Computed values

Crystal; Space group; Functional; Result
RbGeB3O7; Pna2_1; r2SCAN meta-GGA; "DOS effective mass md* of the conduction band 0.60 m_e; effective conduction band density of states (300 K) 1.2e+19 cm^-3; energy difference between the first and second conduction bands 0.99 eV; effective hole mass 11 m_e; valence band DOS mass 7.2 m_e; valence band effective density of states Nv at 300 K 4.8e+20 cm^-3"
RbPH2Cl8; P-1; r2SCAN+rVV10; "zz component of the Rb electric-field-gradient tensor in its principal axis system 1.92 ×10²¹ V/m²; EFG asymmetry parameter η at the Rb site 0.34; absolute value of the nuclear quadrupole coupling constant of rubidium 6.21 MHz; highest-frequency Rb NQR line 3.16 MHz; zz component of the P electric-field-gradient tensor in its principal axis system -1.01 ×10²¹ V/m²; EFG asymmetry parameter η at the P site 0.99"
Mo3Se4S2; P3m1; r2SCAN+rVV10 shifted to the HSE06 gap; "refractive index in the long-wavelength limit 3.54; high-frequency dielectric constant ε∞ 12.5; 589 nm refractive index 4.39; double refraction at long wavelengths 0.806; birefringence at 589 nm 1.540; direct optical absorption onset E_onset at 1 μm⁻¹ 1.75 eV"
ScNb3In2C2; P3m1; r2SCAN meta-GGA; average interband contribution to Im(ε) in the 800–2500 nm range 36
La2MgPt4Sn3; P-4m2; r2SCAN meta-GGA; "average Bader volume of La 23.0 Å3; average Bader volume of Mg 6.4 Å3; average Bader volume of Pt 27.8 Å3; average Bader volume of Sn 20.2 Å3"
Y3Cu2Sn4; C2/m; r2SCAN meta-GGA; "perceptual lightness L* 76; CIELAB a* 2; CIE b* 0.00; C*ab 2"
Sc6Co2Sn; Immm; r2SCAN meta-GGA; "nearest-neighbour Co–Co distance 2.19 Å; first-neighbor distance r(Sc–Co) 2.46 Å; first-neighbor distance r(Sc–Sn) 2.90 Å"
Mg3Zn4; P63/m; r2SCAN meta-GGA; "perceptual lightness L* 94; CIELAB a* 0.00; CIE b* 0.00; C*ab 0.00"